First-principles data

Formula  System  Theory  Remark  Shortest bond from adsorbate C to surface Mo [Å]  C-C bond length within the adsorbate [Å]
Cp adsorbed on Mo(110) precovered with 10.7 O per nm²  surface cell area 1.12 nm²  rev-vdW-DF2  the layer has a lower arrangement that the search missed  2.19  1.46